First-principles data

crystal	space group	method	result
BaAgAl₂	R3̄m	DFT-r2SCAN	formation energy -0.24 eV per atom
Ca4Au3In	Pmmm	DFT-r2SCAN	colour CIELAB (L*) 81; colour CIELAB (a*) 7; colour CIELAB (b*) 22; colour CIELAB (C*) 23
Y3Au2In	P4/mmm	DFT-r2SCAN	elastic constant (C11) 120 GPa; elastic constant (C12) 58.5 GPa; elastic constant (C13) 66.2 GPa; elastic constant (C33) 109 GPa; elastic constant (C44) 39.9 GPa; elastic constant (C66) 41.0 GPa
Sc₂CrZnC	P4/mmm	DFT-r2SCAN	magnetic moment 0.45 μB per atom